## a-In–Ga–Zn–O with cation ratio In:Ga:Zn = 2:1:1, O atom (bonded to 2 In, 1 Ga and 1 Zn; 3.49 Å from the defect) at an O vacancy (charge +2; the missing O was bonded to 2 Ga and 1 Zn; nearest metals Zn at 2.0 Å, Ga at 2.2 Å, Ga at 2.3 Å, Ga at 2.5 Å and Ga at 3.3 Å)
HSE06 on r2SCAN geometries results
remark: such values missed their lab check; a learned potential made the glass
NQCC C_Q for ¹⁷O: 2.36 MHz

## amorphous InGaZnO4, O atom (bonded to 2 In, 1 Ga and 1 Zn; 3.11 Å from the defect) at an O vacancy holding one H (charge +1; as H on metal; the missing O was bonded to 1 In and 3 Ga; nearest metals Ga at 2.0 Å, Ga at 2.3 Å, Ga at 2.4 Å, In at 2.5 Å and Ga at 3.7 Å)
LAK on r2SCAN geometries results
remark: such values missed their lab check; a learned potential made the glass
NQCC C_Q for ¹⁷O: 2.65 MHz